DFT results

Task: estimate the DFT-r2SCAN result for TiIrCu in Cmcm.
Answer: density of states within about 0.2 eV of the Fermi level 0.687 states/eV per atom

Q: What does DFT (LDA) give for LaZr2Zn in P4/mmm, tetragonal?
A: The density of states within about 0.2 eV of the Fermi level is 0.766 states/eV per atom and the mean Fermi velocity is 3.203 10⁵ m/s.

Task: estimate the DFT-PBEsol result for Sc2TiAuC in P4/mmm, tetragonal (under an applied pressure of 4 GPa).
Answer: density of states within about 0.2 eV of the Fermi level 0.843 states/eV per atom

Task: estimate the DFT-HSE06 result for Au3Cu in Pm-3m, cubic (+2% equibiaxial strain in (110)) (remark: doubtful: the k-mesh, or the interpolation on it, may be too coarse).
Answer: density of states within about 0.2 eV of the Fermi level 0.279 states/eV per atom and mean Fermi velocity 10.01 10⁵ m/s